Relaxed structures from a DFT study of the etch step (*CH2)Si(CH3)3 + HF(g) + NH3(g) → *CH3 + NH3(g) + SiF(CH3)3(g) (HF breaking the last Si-C back bond, with NH3 as the proton's relay) on α-cristobalite SiO2(101) with 4.9 single silanols per nm²

They can include metastable forms, forms that only their symmetry keeps from distorting, and reference structures, such as a clean host or a free molecule. Many lattices were held, and may come from another functional. Learned potentials proposed many of the starting structures, and made any amorphous part.

A slab (4 C, 1 F, 30 H, 1 N, 63 O and 33 Si atoms), relaxed in r2SCAN+rVV10 with the first 40 atoms held:
132
Lattice="12.8567 0 0 -2.0524 12.6918 0 0 0 27.5" pbc="T T F"
H 7.08 2.814 6
H 3.353 5.987 6
H -0.375 9.16 6
H 8.755 12.333 6
H 1.73 0.184 6.474
H 10.859 3.357 6.474
H 7.132 6.53 6.474
H 3.405 9.703 6.474
O 5.86 1.102 7.332
O 2.133 4.275 7.332
O 11.262 7.448 7.332
O 7.535 10.621 7.332
Si 6.589 2.542 7.355
Si 2.862 5.715 7.355
Si -0.866 8.888 7.355
Si 8.264 12.061 7.355
Si 2.254 0.295 7.843
O 9.267 0.518 7.773
Si 11.383 3.467 7.843
O 5.539 3.691 7.773
Si 7.656 6.64 7.843
O 1.812 6.864 7.773
Si 3.929 9.813 7.843
O 10.941 10.037 7.773
O 0 2.816 7.898
O 9.129 5.989 7.898
O 5.402 9.162 7.898
O 1.675 12.335 7.898
Si 5.232 0.017 8.345
O 2.383 1.84 8.29
Si 1.505 3.19 8.345
O 11.512 5.013 8.29
Si 10.634 6.363 8.345
O 7.785 8.186 8.29
Si 6.907 9.536 8.345
O 4.058 11.358 8.29
O 7.806 2.577 8.414
O 4.078 5.75 8.414
O 0.351 8.923 8.414
O 9.481 12.096 8.414
Si 9.103 1.722 8.839
O 10.41 2.673 8.866
Si 5.38 4.889 8.853
O 6.68 5.848 8.866
Si 1.652 8.069 8.864
O 2.957 9.018 8.864
Si 10.775 11.238 8.852
O -0.775 12.19 8.868
O 5.288 0.641 9.827
O 1.538 3.79 9.845
O 10.669 7.007 9.823
O 6.914 10.168 9.831
O 8.871 1.139 10.319
O 5.205 4.284 10.342
O 10.524 10.677 10.346
O 1.469 7.55 10.389
O 9.231 5.314 11.214
O 1.769 11.653 11.215
Si 4.621 0.371 11.266
O 0.09 2.148 11.313
Si 0.909 3.547 11.308
Si 10.003 6.736 11.261
O 5.486 8.512 11.285
Si 6.262 9.935 11.287
O 3.588 1.584 11.561
O -0.094 4.769 11.638
O 8.97 7.925 11.612
O 5.257 11.14 11.647
Si 9.394 1.336 11.829
Si 5.694 4.5 11.872
Si 1.935 7.738 11.936
Si 11.047 10.834 11.869
O 10.849 0.654 11.993
O -0.333 10.209 11.987
O 7.173 3.9 12.125
O 9.571 2.897 12.22
O 5.784 6.068 12.221
O 3.406 7.119 12.164
O -1.697 12.387 12.322
O 5.755 0.397 12.414
Si 12.364 1.068 12.363
O 2.071 3.53 12.436
Si 8.724 4.267 12.351
O 11.162 6.743 12.391
Si 4.966 7.45 12.4
O 2.017 9.289 12.4
O 7.449 9.947 12.393
Si 1.172 10.669 12.364
Si 3.417 2.676 12.745
O 8.351 0.608 12.81
O 4.658 3.708 12.833
Si -0.364 5.903 12.763
Si 8.746 9.056 12.751
O 10.036 10.028 12.846
Si 5.044 12.255 12.824
O 0.888 6.916 12.863
O 1.232 11.548 13.722
O 12.479 1.78 13.831
O 8.964 4.938 13.821
O 5.209 8.037 13.894
H 3.166 0.906 14.022
H 9.885 4.936 14.124
O 3.287 1.864 14.157
O -0.728 5.18 14.182
H 6.132 8.098 14.18
O 8.39 8.339 14.174
H -0.316 4.324 14.345
H 8.743 7.452 14.316
H 5.172 10.468 14.458
C 4.899 11.53 14.499
H 12.36 1.208 14.594
H 1.401 11.229 14.641
H 8.059 12.364 14.565
H 3.846 11.547 14.808
H 8.427 2.036 15.2
H 6.707 1.79 15.354
H 7.971 10.951 15.624
C 7.748 12.021 15.557
C 7.671 1.529 15.806
Si 5.925 12.361 15.831
H 4.022 1.501 15.97
F 1.788 11.252 16.208
H 8.356 12.533 16.311
H 1.99 12.254 16.464
N 4.3 0.916 16.762
H 7.71 1.97 16.807
H 5.285 1.084 16.94
H 5.651 10.579 17.528
C 5.419 11.648 17.489
H 3.782 1.22 17.579
H 4.344 11.739 17.668
H 5.947 12.133 18.316

A slab (4 C, 1 F, 30 H, 1 N, 63 O and 33 Si atoms), relaxed in r2SCAN+rVV10 with the first 40 atoms held:
132
Lattice="12.8567 0 0 -2.0524 12.6918 0 0 0 27.5" pbc="T T F"
H 7.08 2.814 6
H 3.353 5.987 6
H -0.375 9.16 6
H 8.755 12.333 6
H 1.73 0.184 6.474
H 10.859 3.357 6.474
H 7.132 6.53 6.474
H 3.405 9.703 6.474
O 5.86 1.102 7.332
O 2.133 4.275 7.332
O 11.262 7.448 7.332
O 7.535 10.621 7.332
Si 6.589 2.542 7.355
Si 2.862 5.715 7.355
Si -0.866 8.888 7.355
Si 8.264 12.061 7.355
Si 2.254 0.295 7.843
O 9.267 0.518 7.773
Si 11.383 3.467 7.843
O 5.539 3.691 7.773
Si 7.656 6.64 7.843
O 1.812 6.864 7.773
Si 3.929 9.813 7.843
O 10.941 10.037 7.773
O 0 2.816 7.898
O 9.129 5.989 7.898
O 5.402 9.162 7.898
O 1.675 12.335 7.898
Si 5.232 0.017 8.345
O 2.383 1.84 8.29
Si 1.505 3.19 8.345
O 11.512 5.013 8.29
Si 10.634 6.363 8.345
O 7.785 8.186 8.29
Si 6.907 9.536 8.345
O 4.058 11.358 8.29
O 7.806 2.577 8.414
O 4.078 5.75 8.414
O 0.351 8.923 8.414
O 9.481 12.096 8.414
Si 5.378 4.891 8.846
Si 9.109 1.72 8.85
O 10.407 2.681 8.865
O 6.68 5.847 8.866
Si 1.651 8.066 8.86
O 2.955 9.02 8.863
Si 10.777 11.237 8.854
O -0.773 12.191 8.866
O 5.226 0.635 9.842
O 1.512 3.87 9.801
O 10.674 7.015 9.816
O 6.929 10.165 9.828
O 5.204 4.277 10.336
O 10.542 10.673 10.347
O 8.948 1.151 10.355
O 1.47 7.505 10.365
O 0.115 2.19 11.249
Si 0.849 3.634 11.244
O 9.118 5.436 11.223
Si 9.966 6.818 11.242
Si 4.62 0.453 11.331
O 5.399 8.636 11.326
Si 6.261 10.007 11.284
O 1.772 11.743 11.414
O 8.975 8.051 11.536
O -0.202 4.817 11.572
O 5.343 11.297 11.582
O 3.625 1.694 11.656
Si 9.433 1.44 11.873
Si 5.667 4.573 11.854
Si 1.916 7.729 11.913
Si 11.068 10.874 11.868
O -0.327 10.228 12.019
O 5.788 6.152 12.122
O 10.89 0.825 12.176
O 9.552 3.024 12.168
O 7.126 3.956 12.206
O 3.386 7.107 12.176
O -1.667 12.441 12.245
O 2.04 3.727 12.329
O 2.027 9.284 12.311
O 5.819 0.504 12.421
Si 12.458 1.149 12.393
Si 8.684 4.366 12.356
O 11.1 6.795 12.395
Si 4.932 7.502 12.392
O 7.428 9.997 12.405
Si 1.173 10.656 12.469
Si -0.425 5.934 12.729
Si 8.748 9.127 12.728
Si 3.313 2.835 12.766
O 0.847 6.921 12.832
O 10.027 10.104 12.847
Si 5.1 12.332 12.816
O 8.352 0.766 12.876
O 4.629 3.819 12.862
O 8.942 4.989 13.845
O -0.138 1.826 13.851
O 5.203 8.008 13.91
O 1.163 11.194 13.974
H 9.873 4.997 14.123
O -0.8 5.193 14.135
O 8.393 8.338 14.113
H 0.786 1.823 14.156
O 2.903 2.234 14.2
H 5.74 3.012 14.237
H 6.134 8.112 14.158
H 4.88 10.394 14.202
H 7.034 1.985 14.293
H -0.372 4.348 14.322
H 8.803 7.477 14.257
C 4.943 11.469 14.425
H 1.697 11.921 14.36
H 8.173 12.173 14.424
H 3.464 1.511 14.624
N 6.208 2.298 14.806
H 3.967 11.728 14.856
H 5.486 1.455 14.97
F 4.47 0.543 15.133
H 8.302 10.555 15.134
C 7.973 11.579 15.319
H 6.503 2.692 15.694
Si 6.181 11.631 15.841
H 8.6 11.974 16.125
H 8.376 1.412 16.262
H 5.937 9.255 16.508
C 7.96 0.544 16.785
H 6.903 0.715 17.01
C 5.822 10.219 17.012
H 4.796 10.269 17.388
H 8.489 0.479 17.742
H 6.499 10.231 17.871

A slab (4 C, 1 F, 30 H, 1 N, 63 O and 33 Si atoms), relaxed in r2SCAN+rVV10 with the first 40 atoms held:
132
Lattice="12.8567 0 0 -2.0524 12.6918 0 0 0 27.5" pbc="T T F"
H 7.08 2.814 6
H 3.353 5.987 6
H -0.375 9.16 6
H 8.755 12.333 6
H 1.73 0.184 6.474
H 10.859 3.357 6.474
H 7.132 6.53 6.474
H 3.405 9.703 6.474
O 5.86 1.102 7.332
O 2.133 4.275 7.332
O 11.262 7.448 7.332
O 7.535 10.621 7.332
Si 6.589 2.542 7.355
Si 2.862 5.715 7.355
Si -0.866 8.888 7.355
Si 8.264 12.061 7.355
Si 2.254 0.295 7.843
O 9.267 0.518 7.773
Si 11.383 3.467 7.843
O 5.539 3.691 7.773
Si 7.656 6.64 7.843
O 1.812 6.864 7.773
Si 3.929 9.813 7.843
O 10.941 10.037 7.773
O 0 2.816 7.898
O 9.129 5.989 7.898
O 5.402 9.162 7.898
O 1.675 12.335 7.898
Si 5.232 0.017 8.345
O 2.383 1.84 8.29
Si 1.505 3.19 8.345
O 11.512 5.013 8.29
Si 10.634 6.363 8.345
O 7.785 8.186 8.29
Si 6.907 9.536 8.345
O 4.058 11.358 8.29
O 7.806 2.577 8.414
O 4.078 5.75 8.414
O 0.351 8.923 8.414
O 9.481 12.096 8.414
Si 5.381 4.893 8.845
Si 10.775 11.237 8.85
Si 9.109 1.721 8.851
O 10.408 2.68 8.864
O 6.68 5.852 8.864
Si 1.65 8.065 8.854
O 2.953 9.021 8.865
O -0.773 12.187 8.868
O 5.237 0.622 9.848
O 1.533 3.828 9.826
O 10.665 7.014 9.819
O 6.921 10.176 9.826
O 5.218 4.285 10.331
O 1.457 7.483 10.349
O 10.518 10.664 10.336
O 8.945 1.151 10.354
O 0.085 2.148 11.233
O 9.164 5.382 11.219
Si 4.593 0.435 11.318
Si 0.859 3.572 11.264
Si 9.98 6.781 11.253
O 5.422 8.597 11.292
Si 6.253 9.986 11.28
O 1.737 11.723 11.37
O 3.608 1.68 11.626
O -0.171 4.776 11.59
O 8.972 7.996 11.582
O 5.29 11.236 11.608
Si 9.423 1.403 11.881
Si 5.684 4.565 11.853
Si 1.931 7.696 11.886
Si 11.049 10.843 11.855
O -0.349 10.175 11.979
O 5.822 6.143 12.142
O 3.401 7.075 12.127
O 10.879 0.767 12.168
O 9.558 2.979 12.214
O 7.14 3.932 12.174
O -1.659 12.405 12.245
O 2.038 9.26 12.266
Si 12.441 1.104 12.375
O 1.996 3.588 12.411
Si 8.692 4.331 12.362
O 11.133 6.768 12.389
Si 4.942 7.482 12.372
O 7.426 9.977 12.398
Si 1.151 10.609 12.395
O 5.756 0.45 12.451
Si -0.397 5.906 12.731
Si 8.737 9.1 12.745
Si 3.366 2.802 12.78
O 4.61 3.847 12.82
O 0.874 6.9 12.827
O 10.015 10.086 12.847
Si 5.066 12.316 12.808
O 8.344 0.698 12.851
O -0.156 1.774 13.843
O 8.934 5.001 13.834
O 5.142 8.03 13.885
O 1.095 11.138 13.916
H 9.855 4.985 14.138
H 0.762 1.759 14.152
O 3.159 2.145 14.238
O -0.754 5.182 14.151
H 6.052 8.182 14.173
O 8.392 8.357 14.155
H -0.354 4.318 14.31
H 8.719 7.456 14.267
H 1.739 11.715 14.339
H 4.175 10.682 14.406
C 4.913 11.489 14.44
H 6.21 2.185 14.502
H 5.871 11.043 14.724
H 4.026 2.143 14.765
H 4.614 12.184 15.227
N 5.615 2.354 15.308
H -0.825 12.449 15.523
H 5.804 3.304 15.613
H 5.906 1.721 16.044
F 2.152 12.495 16.123
H -0.51 10.888 16.269
C -0.597 11.959 16.474
H 2.56 2.323 16.779
H -1.446 12.112 17.147
Si 0.955 12.627 17.226
C 2.879 1.739 17.646
H 3.837 2.139 17.992
H 2.151 1.896 18.448
H 1.72 10.587 18.378
C 1.523 11.62 18.679
H 2.441 12.024 19.114
H 0.763 11.597 19.465

A slab (4 C, 1 F, 30 H, 1 N, 63 O and 33 Si atoms), relaxed in r2SCAN+rVV10 with the first 40 atoms held:
132
Lattice="12.8567 0 0 -2.0524 12.6918 0 0 0 27.5" pbc="T T F"
H 7.08 2.814 6
H 3.353 5.987 6
H -0.375 9.16 6
H 8.755 12.333 6
H 1.73 0.184 6.474
H 10.859 3.357 6.474
H 7.132 6.53 6.474
H 3.405 9.703 6.474
O 5.86 1.102 7.332
O 2.133 4.275 7.332
O 11.262 7.448 7.332
O 7.535 10.621 7.332
Si 6.589 2.542 7.355
Si 2.862 5.715 7.355
Si -0.866 8.888 7.355
Si 8.264 12.061 7.355
Si 2.254 0.295 7.843
O 9.267 0.518 7.773
Si 11.383 3.467 7.843
O 5.539 3.691 7.773
Si 7.656 6.64 7.843
O 1.812 6.864 7.773
Si 3.929 9.813 7.843
O 10.941 10.037 7.773
O 0 2.816 7.898
O 9.129 5.989 7.898
O 5.402 9.162 7.898
O 1.675 12.335 7.898
Si 5.232 0.017 8.345
O 2.383 1.84 8.29
Si 1.505 3.19 8.345
O 11.512 5.013 8.29
Si 10.634 6.363 8.345
O 7.785 8.186 8.29
Si 6.907 9.536 8.345
O 4.058 11.358 8.29
O 7.806 2.577 8.414
O 4.078 5.75 8.414
O 0.351 8.923 8.414
O 9.481 12.096 8.414
Si 9.108 1.722 8.848
O 10.408 2.68 8.863
Si 5.377 4.888 8.853
O 6.678 5.847 8.867
Si 1.651 8.069 8.854
O 2.958 9.016 8.868
Si 10.776 11.238 8.852
O -0.773 12.188 8.867
O 5.283 0.643 9.826
O 1.546 3.835 9.822
O 10.668 6.999 9.828
O 6.895 10.162 9.834
O 8.937 1.15 10.345
O 5.176 4.285 10.34
O 10.528 10.671 10.343
O 1.452 7.529 10.37
O 0.111 2.14 11.219
O 9.173 5.353 11.224
O 1.779 11.659 11.231
Si 4.622 0.382 11.272
Si 0.888 3.56 11.263
Si 9.989 6.751 11.265
O 5.482 8.529 11.331
Si 6.257 9.958 11.302
O 3.579 1.588 11.561
O -0.136 4.766 11.6
O 8.988 7.967 11.608
O 5.256 11.164 11.664
Si 9.419 1.378 11.873
Si 5.65 4.482 11.877
Si 1.914 7.729 11.906
Si 11.06 10.851 11.863
O -0.326 10.209 11.987
O 10.888 0.762 12.128
O 7.133 3.892 12.116
O 9.548 2.951 12.24
O 5.75 6.055 12.228
O 3.381 7.103 12.162
O -1.657 12.411 12.267
O 5.76 0.427 12.414
Si 12.44 1.111 12.366
O 2.043 3.575 12.396
Si 8.672 4.3 12.356
O 11.146 6.728 12.401
Si 4.941 7.437 12.396
O 2.012 9.27 12.381
O 7.454 9.974 12.392
Si 1.18 10.669 12.372
Si 3.352 2.677 12.736
Si -0.38 5.877 12.749
O 8.363 0.631 12.824
O 4.615 3.691 12.839
Si 8.755 9.091 12.754
Si 5.048 12.29 12.842
O 0.876 6.904 12.856
O 10.042 10.066 12.85
O -0.182 1.82 13.819
O 8.869 4.989 13.825
O 1.288 11.476 13.765
O 5.121 7.991 13.922
O 3.008 1.9 14.126
H 3.25 0.96 14.159
H 0.722 1.754 14.165
H -0.405 4.216 14.244
H 9.755 4.911 14.203
O -0.658 5.146 14.179
H 6.031 8.148 14.217
O 8.383 8.362 14.166
H 8.728 7.472 14.305
C 4.87 11.587 14.515
H 6.853 2.207 14.626
H 5.599 10.776 14.639
H 1.397 10.952 14.612
H 3.874 11.135 14.603
H 1.887 7.35 14.812
H 3.435 7.884 15.033
H 9.521 0.727 15.345
H 5.35 1.725 15.415
N 2.501 7.856 15.448
C 6.435 1.778 15.543
H 2.056 9.078 15.663
F 1.688 10.107 15.848
Si 7.184 0.11 15.94
C 9.024 0.297 16.22
H 2.552 7.331 16.314
H 6.634 2.484 16.355
H 7.44 12.02 16.423
H 9.23 0.947 17.076
H 3.258 11.892 17.291
C 4.32 12.089 17.465
H 4.785 11.138 17.747
H 6.461 0.075 18.319

A slab (4 C, 1 F, 30 H, 1 N, 63 O and 33 Si atoms), relaxed in r2SCAN+rVV10 with the first 40 atoms held:
132
Lattice="12.8567 0 0 -2.0524 12.6918 0 0 0 27.5" pbc="T T F"
H 7.08 2.814 6
H 3.353 5.987 6
H -0.375 9.16 6
H 8.755 12.333 6
H 1.73 0.184 6.474
H 10.859 3.357 6.474
H 7.132 6.53 6.474
H 3.405 9.703 6.474
O 5.86 1.102 7.332
O 2.133 4.275 7.332
O 11.262 7.448 7.332
O 7.535 10.621 7.332
Si 6.589 2.542 7.355
Si 2.862 5.715 7.355
Si -0.866 8.888 7.355
Si 8.264 12.061 7.355
Si 2.254 0.295 7.843
O 9.267 0.518 7.773
Si 11.383 3.467 7.843
O 5.539 3.691 7.773
Si 7.656 6.64 7.843
O 1.812 6.864 7.773
Si 3.929 9.813 7.843
O 10.941 10.037 7.773
O 0 2.816 7.898
O 9.129 5.989 7.898
O 5.402 9.162 7.898
O 1.675 12.335 7.898
Si 5.232 0.017 8.345
O 2.383 1.84 8.29
Si 1.505 3.19 8.345
O 11.512 5.013 8.29
Si 10.634 6.363 8.345
O 7.785 8.186 8.29
Si 6.907 9.536 8.345
O 4.058 11.358 8.29
O 7.806 2.577 8.414
O 4.078 5.75 8.414
O 0.351 8.923 8.414
O 9.481 12.096 8.414
Si 9.106 1.721 8.846
O 10.408 2.678 8.865
Si 5.377 4.888 8.851
O 6.679 5.846 8.868
Si 1.654 8.071 8.85
O 2.959 9.02 8.867
Si 10.775 11.236 8.851
O -0.775 12.189 8.867
O 5.294 0.646 9.825
O 1.503 3.821 9.837
O 10.679 6.999 9.826
O 6.914 10.174 9.829
O 8.916 1.141 10.335
O 5.169 4.286 10.336
O 10.538 10.641 10.334
O 1.48 7.524 10.366
O 9.244 5.316 11.238
O 1.775 11.673 11.218
Si 4.64 0.383 11.272
O 0.148 2.132 11.319
Si 0.911 3.557 11.316
Si 10.025 6.733 11.269
O 5.54 8.498 11.295
Si 6.288 9.94 11.295
O 3.613 1.594 11.577
O 8.989 7.92 11.613
O -0.108 4.755 11.711
O 5.264 11.118 11.678
Si 11.087 10.812 11.848
Si 9.438 1.33 11.853
Si 5.69 4.466 11.858
Si 1.974 7.75 11.889
O 10.901 0.683 12.043
O 7.175 3.86 12.037
O -0.295 10.17 11.966
O 9.58 2.896 12.249
O 5.807 6.036 12.224
O 3.435 7.11 12.152
O -1.631 12.369 12.245
Si 8.709 4.248 12.336
O 2.081 9.294 12.343
O 5.782 0.397 12.411
Si 12.433 1.048 12.391
O 2.11 3.594 12.399
O 11.194 6.758 12.39
Si 5.002 7.422 12.376
O 7.486 9.956 12.386
Si 1.201 10.664 12.35
Si 8.778 9.059 12.747
O 8.389 0.586 12.814
Si 3.403 2.684 12.754
O 4.679 3.684 12.849
Si -0.325 5.934 12.787
O 10.078 10.015 12.84
Si 5.066 12.258 12.842
O 0.934 6.958 12.857
O 8.869 4.925 13.818
O 1.297 11.456 13.754
O 12.521 1.635 13.897
O 5.208 7.997 13.893
H 3.272 0.969 14.171
O 3.088 1.922 14.154
H 6.124 8.143 14.174
O 8.404 8.331 14.163
H 0.54 1.814 14.259
H 9.627 4.608 14.322
O -0.536 5.255 14.252
H 8.713 7.422 14.27
C 4.9 11.579 14.528
H 6.89 2.188 14.575
H 5.607 10.748 14.647
H 1.386 10.922 14.59
H 3.892 11.16 14.644
H 2.084 7.301 14.774
H -0.57 5.842 15.011
H 3.581 7.941 15.007
H 9.607 0.731 15.242
N 2.65 7.845 15.422
H 5.432 1.734 15.456
C 6.524 1.784 15.524
H 2.098 9.05 15.648
F 1.651 10.025 15.836
Si 7.285 0.121 15.92
C 9.134 0.307 16.132
H 6.77 2.51 16.307
H 2.745 7.311 16.279
H 7.558 12.033 16.329
H 9.366 0.963 16.978
H 3.421 11.899 17.353
C 4.483 12.124 17.489
H 4.98 11.193 17.783
H 6.631 0.135 18.323

A slab (4 C, 1 F, 30 H, 1 N, 63 O and 33 Si atoms), relaxed in r2SCAN+rVV10 with the first 40 atoms held:
132
Lattice="12.8567 0 0 -2.0524 12.6918 0 0 0 27.5" pbc="T T F"
H 7.08 2.814 6
H 3.353 5.987 6
H -0.375 9.16 6
H 8.755 12.333 6
H 1.73 0.184 6.474
H 10.859 3.357 6.474
H 7.132 6.53 6.474
H 3.405 9.703 6.474
O 5.86 1.102 7.332
O 2.133 4.275 7.332
O 11.262 7.448 7.332
O 7.535 10.621 7.332
Si 6.589 2.542 7.355
Si 2.862 5.715 7.355
Si -0.866 8.888 7.355
Si 8.264 12.061 7.355
Si 2.254 0.295 7.843
O 9.267 0.518 7.773
Si 11.383 3.467 7.843
O 5.539 3.691 7.773
Si 7.656 6.64 7.843
O 1.812 6.864 7.773
Si 3.929 9.813 7.843
O 10.941 10.037 7.773
O 0 2.816 7.898
O 9.129 5.989 7.898
O 5.402 9.162 7.898
O 1.675 12.335 7.898
Si 5.232 0.017 8.345
O 2.383 1.84 8.29
Si 1.505 3.19 8.345
O 11.512 5.013 8.29
Si 10.634 6.363 8.345
O 7.785 8.186 8.29
Si 6.907 9.536 8.345
O 4.058 11.358 8.29
O 7.806 2.577 8.414
O 4.078 5.75 8.414
O 0.351 8.923 8.414
O 9.481 12.096 8.414
Si 9.103 1.722 8.839
O 10.41 2.672 8.866
Si 5.38 4.89 8.852
O 6.68 5.849 8.866
Si 1.652 8.069 8.863
O 2.958 9.018 8.865
Si 10.775 11.238 8.851
O -0.774 12.19 8.869
O 5.288 0.643 9.826
O 1.538 3.791 9.846
O 10.67 7.008 9.823
O 6.914 10.167 9.831
O 8.87 1.138 10.319
O 5.204 4.285 10.341
O 10.525 10.677 10.346
O 1.469 7.55 10.388
O 9.234 5.313 11.214
O 1.774 11.652 11.213
Si 4.624 0.371 11.266
O 0.096 2.147 11.317
Si 0.912 3.547 11.309
Si 10.005 6.736 11.261
O 5.492 8.511 11.288
Si 6.266 9.934 11.289
O 3.588 1.582 11.56
O -0.091 4.769 11.64
O 8.971 7.924 11.614
O 5.26 11.139 11.65
Si 9.395 1.336 11.829
Si 5.695 4.498 11.871
Si 1.937 7.74 11.934
Si 11.05 10.834 11.868
O 10.85 0.653 11.99
O -0.33 10.209 11.986
O 7.175 3.9 12.122
O 9.573 2.896 12.22
O 5.784 6.066 12.225
O 3.409 7.12 12.16
Si 8.726 4.267 12.35
O -1.696 12.386 12.322
O 5.76 0.399 12.413
Si 12.364 1.066 12.364
O 2.076 3.534 12.435
O 11.165 6.744 12.389
Si 4.968 7.449 12.401
O 2.02 9.29 12.398
O 7.454 9.948 12.393
Si 1.176 10.67 12.363
Si 3.418 2.674 12.743
O 8.354 0.608 12.812
O 4.661 3.703 12.832
Si -0.361 5.904 12.763
Si 8.749 9.056 12.753
O 10.041 10.026 12.847
Si 5.047 12.255 12.825
O 0.891 6.917 12.863
O 1.236 11.551 13.719
O 12.476 1.779 13.831
O 8.965 4.938 13.82
O 5.206 8.037 13.895
H 3.157 0.906 14.022
H 9.886 4.936 14.123
O 3.284 1.864 14.156
O -0.727 5.184 14.182
H 6.128 8.098 14.184
O 8.392 8.34 14.177
H 8.745 7.454 14.319
H -0.31 4.33 14.35
H 5.157 10.467 14.46
C 4.898 11.533 14.501
H 12.321 1.213 14.594
H 1.408 11.237 14.639
H 8.063 12.33 14.562
H 3.846 11.564 14.811
H 6.755 1.798 15.309
H 8.484 2.036 15.256
H 7.965 10.929 15.634
C 7.751 12 15.558
C 7.691 1.526 15.811
Si 5.932 12.355 15.833
H 4.032 1.518 15.954
F 1.797 11.273 16.205
H 8.366 12.514 16.305
H 2.005 12.276 16.457
N 4.319 0.938 16.747
H 7.677 1.956 16.819
H 5.306 1.108 16.913
H 5.642 10.574 17.528
C 5.419 11.645 17.49
H 3.81 1.249 17.568
H 4.344 11.745 17.668
H 5.951 12.124 18.319

A slab (4 C, 1 F, 30 H, 1 N, 63 O and 33 Si atoms), relaxed in r2SCAN+rVV10 with the first 40 atoms held:
132
Lattice="12.8567 0 0 -2.0524 12.6918 0 0 0 27.5" pbc="T T F"
H 7.08 2.814 6
H 3.353 5.987 6
H -0.375 9.16 6
H 8.755 12.333 6
H 1.73 0.184 6.474
H 10.859 3.357 6.474
H 7.132 6.53 6.474
H 3.405 9.703 6.474
O 5.86 1.102 7.332
O 2.133 4.275 7.332
O 11.262 7.448 7.332
O 7.535 10.621 7.332
Si 6.589 2.542 7.355
Si 2.862 5.715 7.355
Si -0.866 8.888 7.355
Si 8.264 12.061 7.355
Si 2.254 0.295 7.843
O 9.267 0.518 7.773
Si 11.383 3.467 7.843
O 5.539 3.691 7.773
Si 7.656 6.64 7.843
O 1.812 6.864 7.773
Si 3.929 9.813 7.843
O 10.941 10.037 7.773
O 0 2.816 7.898
O 9.129 5.989 7.898
O 5.402 9.162 7.898
O 1.675 12.335 7.898
Si 5.232 0.017 8.345
O 2.383 1.84 8.29
Si 1.505 3.19 8.345
O 11.512 5.013 8.29
Si 10.634 6.363 8.345
O 7.785 8.186 8.29
Si 6.907 9.536 8.345
O 4.058 11.358 8.29
O 7.806 2.577 8.414
O 4.078 5.75 8.414
O 0.351 8.923 8.414
O 9.481 12.096 8.414
Si 9.108 1.721 8.847
Si 10.775 11.239 8.849
O 10.409 2.679 8.864
Si 5.379 4.891 8.851
O 6.68 5.848 8.865
Si 1.65 8.066 8.858
O 2.954 9.02 8.866
O -0.772 12.187 8.868
O 5.258 0.629 9.841
O 1.538 3.831 9.824
O 10.667 7.013 9.82
O 6.916 10.165 9.83
O 8.934 1.143 10.341
O 5.199 4.286 10.339
O 10.518 10.681 10.342
O 1.453 7.508 10.363
O 0.122 2.113 11.218
O 9.197 5.35 11.212
Si 4.623 0.384 11.303
Si 0.874 3.548 11.26
Si 9.994 6.758 11.259
O 5.464 8.548 11.309
Si 6.261 9.959 11.289
O 1.763 11.669 11.293
O 3.597 1.598 11.632
O -0.166 4.733 11.606
O 8.981 7.963 11.607
O 5.28 11.192 11.619
Si 9.43 1.373 11.863
Si 5.695 4.52 11.864
Si 1.93 7.68 11.905
Si 11.056 10.837 11.858
O -0.334 10.182 11.961
O 10.894 0.732 12.105
O 7.164 3.902 12.123
O 3.406 7.066 12.115
O 9.579 2.944 12.218
O 5.804 6.09 12.197
O 2.023 9.233 12.348
O -1.638 12.393 12.293
O 5.766 0.407 12.445
Si 12.44 1.089 12.361
O 2.031 3.563 12.391
Si 8.71 4.298 12.351
O 11.156 6.747 12.386
Si 4.948 7.45 12.391
O 7.449 9.969 12.392
Si 1.173 10.603 12.368
Si -0.389 5.869 12.743
O 8.366 0.651 12.827
Si 3.379 2.748 12.751
O 4.649 3.745 12.833
O 0.889 6.853 12.834
Si 8.749 9.084 12.755
O 10.036 10.063 12.847
Si 5.078 12.281 12.826
O -0.21 1.8 13.819
O 8.931 4.974 13.821
O 5.122 8.007 13.903
O 1.273 11.225 13.868
H 0.945 12.123 13.989
H 0.679 1.751 14.195
O 3.059 2.06 14.198
H 9.841 4.946 14.153
O -0.744 5.144 14.162
H 6.027 8.139 14.216
O 8.395 8.367 14.174
H -0.423 4.242 14.279
H 8.733 7.475 14.316
H 5.815 10.789 14.536
H 4.061 10.851 14.469
C 4.962 11.479 14.459
H 3.801 1.913 14.801
H 5.789 1.753 14.989
H 8.81 1.455 15.359
H 4.699 0.538 15.74
C 5.63 1.107 15.86
Si 4.972 12.546 16.006
H 9.492 0.019 16.125
C 8.664 0.734 16.167
H 5.539 1.733 16.751
H 8.734 1.269 17.119
H 3.702 10.895 17.321
C 4.638 11.443 17.469
H 5.432 10.701 17.601
H 4.548 11.984 18.414
H 3.476 7.765 18.849
H 2.018 8.316 19.335
N 2.975 8.165 19.634
H 3.658 9.526 20.174
H 2.953 7.464 20.366
F 4.061 10.34 20.521
